r2SCAN meta-GGA run on monoclinic HfO2 (P21/c), interstitial Ir, net spin 1 μB at charge 0 and 0 μB at charge -1, in a metastable form at charge -1 (remark: one charge is never the lowest (negative U); this method missed its lab check) finished: ε(0/−1) − Ev = 3.13 eV, Ec − ε(0/−1) = 1.46 eV
r2SCAN meta-GGA run on 4H-SiC (P63mc), Ti on Si's site next to a vacancy of C, on the hexagonal site of C and the quasi-cubic site of Si, net spin 1 μB at charge -1 and 0 μB at charge -2 (remark: this method missed its lab check) finished: ε(−1/−2) − Ev = 2.10 eV, Ec − ε(−1/−2) = 0.51 eV